DFT results

Compound	Symmetry	Case	Functional	Remark	Surface energy [J/m²]
Ti2InC MAX phase(20-21) surface	-	-	DFT (r2SCAN)	-	1.97
SbSe2	P-3m1	(0001) surface	r2SCAN+rVV10	-	0.17
Zn4Te3S(331) surface	P-43m, #215	-	DFT (r2SCAN)	-	0.43
NaGd4S5(130) surface	I4/m, #87	-	DFT (r2SCAN)	-	0.64
Cd4TeSe3(010) surface	Pmm2, #25	-	r2SCAN+rVV10	-	0.43
HfGa4C4(0001) surface	P-3m1, #164	-	DFT (r2SCAN)	-	0.47
YSe2	Immm	(010) surface	r2SCAN+rVV10	-	0.50
BaTm2NiO5	Immm	(011) surface	r2SCAN+U	-	1.23
FeSi-type RuGe(201) surface	-	-	r2SCAN+rVV10	-	2.20
ZnGa4As4S(11-20) surface	R3m, #160	-	r2SCAN+rVV10	-	0.80
BiRhTe(100) surface	Pca2_1, #29	-	r2SCAN+rVV10	-	1.01
Cu2ZnSiTeS3(230) surface	Pmn2_1, #31	-	DFT (r2SCAN)	perhaps lowered by a distortion	0.34
CuMgAuSiTe4	I-4	(110) surface	r2SCAN+rVV10	-	0.52
ScRhSi2(211) surface	Pnma, #62	-	DFT (r2SCAN)	-	1.63
chlorotrifluoromethane(310) surface	Cmc2_1, #36	-	r2SCAN+rVV10	-	0.09
MnSn2O6(110) surface	P4_2/mnm, #136	-	DFT (r2SCAN)	-	1.21